DFT results

compound  system  experiment  method  remark  calculated smallest valence-to-conduction band gap at the same k-point [eV]
arsenopyrite iron arsenic sulfide  (010)-oriented surface, 14.0 Å film  bulk FeAsS (P21/c): band gap = 0.78 eV  GGA-PBE  doubtful: the gap is so narrow that the bands may be crossed or inverted  0.167